Simulation summary

1. NiO2 in P63mc, sheet, 4 layers: r²SCAN+rVV10 ionization potential (IP) 8.49 eV
2. LiH2N in C2/c, freestanding sheet, 2 layers: MVS ionization potential (IP) 4.59 eV
3. (11-20)-oriented ScNbN2 surface in P63/mmc, 7.6 Å film: HSE06 (remark: doubtful: the k-points may have missed a band edge, or a crossing of bands) ionization potential (IP) 3.40 eV
4. (100)-oriented VBiO3 surface in Pnma, 11.2 Å film: r²SCAN ionization potential (IP) 3.88 eV
5. (11-20)-oriented Ga2Al3As2Sb3 surface in R3m, 6.3 Å film: GGA-PBEsol ionization potential (IP) 4.96 eV
6. (110)-oriented NiAlS2 surface in I-42d, 7.3 Å film: GGA-PBEsol ionization potential (IP) 5.49 eV
7. SrCdAsI in R-3m, sheet, 2 layers: rVV10 ionization potential (IP) 5.56 eV
8. MgZn3SSe3 in P3m1, (11-20) surface, 4.0 Å film: r²SCAN ionization potential (IP) 6.46 eV